monoclinic Li3ScB2O6 (space group P2_1/c), F_O (site 3 of 3), substitution level 1/24 by LDA => net spin moment of the cell 0.967 μB, largest spin moment on one atom 0.348 μB
(010) orthorhombic TaW2Mo surface (space group Immm), slab thickness = 6.7 Å by r2SCAN+SOC => surface energy 3.40 J/m²
orthorhombic La3InGe (space group Fmmm) by r2SCAN => density of states within about 0.2 eV of the Fermi level 0.727 states/eV per atom
orthorhombic ScPoBr (space group Pmmn), neutral Po_Sc, 24-site supercell by r2SCAN+D3(BJ) (remark: doubtful) => net spin moment of the cell 0.333 μB, largest spin moment on one atom 0.120 μB
RbPdF6, film with its surfaces parallel to the (11-20) planes, ~8 Å thick, indexed on the ordered crystal's axes by PBEsol => lattice constant a 5.109 Å, lattice constant b 6.713 Å, mean distance to the nearest neighbour 2.004 Å, height between the outermost atoms 6.555 Å
(100) tetragonal BaPtSi3 surface (space group I4mm), slab thickness = 8.8 Å by r2SCAN => mean distance to the nearest neighbour 2.608 Å, distance between the film's outermost nuclei 7.078 Å, shortest distance between two atoms 2.353 Å
MgY2Ni9 (space group R3m) by r2SCAN => transverse speed of sound in a polycrystal 2.961 km/s, elastic Debye temperature 412.9 K
monoclinic Cu2HgSiSeSTe2 (space group Cm) by MS0 => mean electron effective mass 0.18 electron masses